Computed values

compound	case	functional	remark	result
α-cristobalite SiO2(101) with 4.9 single silanols per nm²	band of the Si-O stretch of O bonded to Mo and Si (mixed with the Mo-O stretch of O bonded to Mo and Si; one mode per cell) at the reacting site after the step O-MoCl4* + BEt3 → O-MoEtCl3* + BEt2Cl (earlier: MoCl5 binds at O-H and loses Cl as HCl), 1.6 nm² cell	rev-vdW-DF2	not checked against measurements; the product may have lower forms	infrared intensity (per cell, field normal to the surface) 460 km/mol
(0001)-oriented α-Al₂O₃ with a hydroxylated surface (15.3 bridging OH sites/nm²)	band of the C-C stretch of CH bonded to two C (mixed with the bend of CH bonded to two C; the 2nd highest in wavenumber of 3 such; one mode per cell) at the reacting site after the step O-H* + SiPh(OMe)3 → O-SiPh(OMe)2* + MeOH, lateral cell size 1.4 nm²	r2SCAN+rVV10	not checked against measurements; the product may have lower forms	infrared intensity (per cell, field normal to the surface) 0.0 km/mol
hydroxylated bixbyite Y2O3(111), with 3.1 bridging OH per nm²	band of the Mo-Cl stretch of Cl bonded to Mo (mixed with the skeletal bend at Mo bonded to Cl and three O; one mode per cell) at the reacting site after the step O-H* + MoO2Cl2 → O-MoO2Cl* + HCl, 1.9 nm² cell	GGA-PBEsol	not checked against measurements; the product may have lower forms; rough, from few k-points	infrared intensity (per cell, summed over both in-plane directions) 6.6 km/mol
Si(110) with an adlayer of H	band of the Ge-H stretch of GeH bonded to three Si (2 modes per cell) at the reacting site before the step H* + H* → H2(g) (at two top atoms that face each other across a trough (Ge-H and Ge-H)), lateral cell size 1.3 nm²	r2SCAN+rVV10	not checked against measurements	infrared intensity (per cell, field normal to the surface) 31 km/mol
amorphous InGaZnO4 with 6.9 OH per nm²	band of the O-H stretch of OH bonded to two Zn (one mode per cell) at the reacting site before the step O-H* + MoO2Cl2 → O-MoO2Cl* + HCl, 1.2 nm² cell	r2SCAN+rVV10	not checked against measurements; one small patch, and a learned potential made the glass	infrared intensity (per cell, field normal to the surface) 14 km/mol
amorphous Si₂N₂O with 1.7 NH₂/nm², 3.4 OH/nm² and 3.4 NH/nm²	band of the O-H stretch of weakly hydrogen-bonded OH bonded to Si (one mode per cell), lateral cell size 1.2 nm²	GGA-PBEsol	not checked against measurements; one small patch, and a learned potential made the glass	infrared intensity (per cell, field normal to the surface) 13 km/mol
Rh(111) with no preadsorbed species	band of the symmetric Rh-Ti stretch of Ti bonded to two Cl and four Rh (mixed with the symmetric Ti-Cl stretch of Cl bonded to Rh and Ti; one mode per cell) at the reacting site after the step TiCl3* → TiCl2* + Cl* (earlier: TiCl4 dissociates at its bond to Cl), lateral cell size 1.0 nm²	rev-vdW-DF2	not checked against measurements; the product may have lower forms	infrared intensity (per cell, field normal to the surface) 11 km/mol
hydroxylated hexagonal La₂O₃(0001) at a coverage of 10.0 OH per nm²	band of the Hf-O stretch of OH bonded to Hf and two La (mixed with the skeletal bend at La bonded to eight O; one mode per cell) at the reacting site after the step O-HfCl3* + H2O → O-HfCl2(OH)* + HCl (earlier: HfCl4 binds at O-H and loses Cl as HCl), lateral cell size 1.2 nm²	rev-vdW-DF2	not checked against measurements; one of several forms of this termination; the product may have lower forms; less sure, as it couples to atoms that were held	infrared intensity (per cell, field normal to the surface) 0.9 km/mol
clean 2×1-reconstructed Ge(001) surface	band of the symmetric P-H stretch of PH2 bonded to Ge (one mode per cell) at the reacting site after the step PH3(g) → PH2* + H* (at the two atoms of one dimer (bare Ge and bare Ge)), lateral cell size 2.6 nm²	rev-vdW-DF2	not checked against measurements; the product may have lower forms	infrared intensity (per cell, field normal to the surface) 0.2 km/mol
bare Mo(110)	band of the rock of CH3 bonded to C (mixed with the wag of CH2 bonded to C and Zn; the 2nd highest in wavenumber of 5 such; one mode per cell) at the reacting site after the step ZnEt2 → ZnEt* + Et*, 1.1 nm² cell	GGA-PBEsol	not checked against measurements; the product may have lower forms	infrared intensity (per cell, field normal to the surface) 31 km/mol
hydroxylated m-HfO₂(-111) with 2.3 terminal and 2.3 bridging OH groups per nm²	band of the twist of CH2 bonded to two C (mixed with the rock of CH3 bonded to C; one mode per cell) at the reacting site after the step O-H* + Ru(EtCp)(dmpd) → O-Ru(EtCp)* + Hdmpd (dmpd = 2,4-dimethylpentadienyl), lateral cell size 1.3 nm²	r2SCAN+rVV10	not checked against measurements; the product may have lower forms	infrared intensity (per cell, field normal to the surface) 0.8 km/mol
β-Si₃N₄(0001) with NH₂ and NH coverages of 6.0 and 6.0 nm⁻²	band of the Si-N stretch of NH2 bonded to Si (mixed with the motion of the slab's own bonds; 6 modes per cell) at the reacting site before the step N-MoF5* + NH3 → N-MoF4(NH2)* + HF (earlier: MoF6 binds at N-H and loses F as HF; one surface proton had also moved), lateral cell size 1.5 nm²	r2SCAN+rVV10	not checked against measurements; less sure, as it couples to atoms that were held	infrared intensity (per cell, field normal to the surface) 76 km/mol
otherwise hydrogen-covered (11-20) face of 4H-SiC	band of the Si-H stretch of SiH bonded to three C (the higher in wavenumber of 2 such; 2 modes per cell) beside the reacting site before the step SiH4(g) → SiH3* + H* (at two bonded surface atoms (bare Si and bare C)), lateral cell size 1.1 nm²	rev-vdW-DF2	not checked against measurements	infrared intensity (per cell, field normal to the surface) 39 km/mol
(10-10) face of AlN whose topmost Al atoms each carry one NH₂ and whose topmost N atoms each carry one H	band of the Al-N stretch of NH2 bonded to Al and Hf (mixed with the antisymmetric Al-N stretch of NH bonded to three Al; one mode per cell) at the reacting site after the step N-H* + HfCl4 → N-HfCl3* + HCl, lateral cell size 0.9 nm²	r2SCAN+rVV10	not checked against measurements; noisy force constants; the product may have lower forms	infrared intensity (per cell, field normal to the surface) 9.4 km/mol
fluorinated wurtzite ZnO(10-10), with 11.9 F per nm²	band of the antisymmetric Zn-F stretch of F bonded to three Zn (mixed with the skeletal bend at Zn bonded to four F and O; skeletal bend at Zn bonded to two F and two O; 10 modes per cell), lateral cell size 1.3 nm²	r2SCAN+rVV10	not checked against measurements; less sure, as it couples to atoms that were held	infrared intensity (per cell, field normal to the surface) 15 km/mol
Ru(0001) with no preadsorbed species	band of the umbrella of CH3 bonded to N (2 modes per cell) at the reacting site before the step SiMe3* → SiMe2* + Me* (earlier: SiMe3(NMe2) dissociates at its bond to NMe2), lateral cell size 1.0 nm²	r2SCAN+rVV10	not checked against measurements	infrared intensity (per cell, field normal to the surface) 1.3 km/mol
Ir(111), with a quarter layer of O in fcc hollows (2×2)	band of the bend of IrH bonded to 9 Ir (the higher in wavenumber of 2 such; one mode per cell) at the reacting site after the step Pt(MeCp)Me3 → C9H15Pt* + H* (Pt(MeCp)Me3 dissociates at a C-H bond of the ring's methyl), lateral cell size 1.0 nm²	r2SCAN+rVV10	not checked against measurements; the product may have lower forms	infrared intensity (per cell, field normal to the surface) 0.3 km/mol
Cu(111) with no preadsorbed species	band of the bend of CH bonded to two C and Cu (mixed with the bend of CH bonded to two C; the 2nd highest in wavenumber of 8 such; one mode per cell) at the reacting site after the step RuCp2 → Ru(C5H5)* + C5H5*, lateral cell size 0.9 nm²	rev-vdW-DF2	not checked against measurements; the product may have lower forms	infrared intensity (per cell, field normal to the surface) 0.0 km/mol
W(110) with no preadsorbed species	band of the C-C stretch of CH2 bonded to C and Ru (mixed with the C-C stretch of CH3 bonded to C; one mode per cell) at the reacting site after the step Ru(dmbd)(CO)3 → Ru(dmbd)(CO)2* + CO* (dmbd = 2,3-dimethylbutadiene), lateral cell size 1.1 nm²	GGA-PBEsol	not checked against measurements; the product may have lower forms	infrared intensity (per cell, field normal to the surface) 0.0 km/mol
clean bixbyite-type In₂O₃(111) surface	band of the symmetric Mo-O stretch of O bonded to In and Mo (one mode per cell) at the reacting site after the step MoO2Cl2 → MoO2Cl* + Cl*, lateral cell size 1.8 nm²	r2SCAN+rVV10	not checked against measurements; other bonds also changed, which the equation doesn't show; noisy force constants; the product may have lower forms	infrared intensity (per cell, field normal to the surface) 100 km/mol
clean InP(110)	band of the antisymmetric Mo-O stretch of O bonded to In and Mo (one mode per cell) at the reacting site after the step MoO2Cl2 → MoO2Cl* + Cl*, lateral cell size 1.5 nm²	GGA-PBEsol	not checked against measurements; the product may have lower forms	infrared intensity (per cell, field normal to the surface) 0.0 km/mol